Calculated properties

transition-state theory on ωB97M-V//r2SCAN+rVV10 run on a-Si3N4 surface bearing 4.3 NH2 groups and 4.3 NH groups per nm², reaction Ru(tmm)(CO)3 → Ru(tmm)(CO)2* + CO (Ru(tmm)(CO)3 = tricarbonyl(trimethylenemethane)ruthenium) at a full inhibitor layer of benzenethiol (bound by PhSH + NH2* → C6H5S* + NH3; 3.4 per nm²), 1.16 nm² surface unit cell, gas-phase pressure of 10 Pa (remark: not checked against measurements; a higher saddle may lie on the way; from a constrained structure, not a true saddle; its edge-sharing tetrahedra may be unusually reactive; one patch of a glass that a learned potential made; the slab has a lower form; with estimated vibrations) finished: log10 of the site-normalized net reaction rate in s⁻¹ at 150 °C, with competing channels neglected = -28.3, log10 of the site-normalized net reaction rate in s⁻¹ at 250 °C, with competing channels neglected = -23.0, log10 of the site-normalized net reaction rate in s⁻¹ at 350 °C, with competing channels neglected = -19.3
transition-state theory on r2SCAN+rVV10 run on amorphous SiO2 with 4.1 OH/nm², tetrakis(dimethylamido)hafnium adsorbed on a full inhibitor layer of bis(dimethylamino)dimethylsilane (bound by SiMe2(NMe2)2 + H* → SiC4H12N* + C2H7N; 2.1 per nm²), less one molecule per cell,, 1.45 nm² surface unit cell, gas-phase pressure of 10 Pa (remark: not checked against measurements; one patch of a glass that a learned potential made; the reference layer relaxed to a lower form; the slab has a lower form; with estimated vibrations) finished: log10(equilibrium coverage) of the molecularly adsorbed species at 250 °C, as a fraction of sites and with reactions neglected = -8.8